{"formula": "Ni4SiGe3", "sg": "Pm", "case": "+2% biaxial strain in the (001) plane, other dimensions held", "xc": "DFT-r2SCAN", "average nearest-neighbor distance ⟨d_NN⟩ [Å]": 2.331, "shortest Ni–neighbor distance in the first coordination shell [Å]": 2.277, "longest Ni–neighbour distance in the first coordination sphere [Å]": 2.872}